Computed values

Task: estimate the r2SCAN+rVV10 result for an N atom (in C10H24N3W; bonded to 2 C and W, and to Ti of the surface) of the adsorbed product of the step W(NtBu)2(NMe2)2 → W(NtBu)2(NMe2)* + NMe2* on bare TiN(100) (coverage 0.86 per nm²) (remark: the product may have lower forms).
Answer: N–C bond length 1.47 Å, N–W bond length 2.15 Å, d(N–Ti_surf) 2.16 Å and vertical distance above the highest heavy atom of the adsorbate-free surface 2.2 Å